Computed values

trigonal K1 La7 Pt2 Rh2 Te6 (#164) by r2SCAN+D4 -> volume per atom 30.7 A^3/atom
Fe4N3 (I4/mmm) by DFT (r2SCAN) -> volume per atom 9.3 A^3/atom